Simulation summary

1. InGaNAs (space group Pm, #6), +0.5% uniaxial strain along [010]: PET-OMat-S (machine-learned potential) atomic volume 19.4 A^3/atom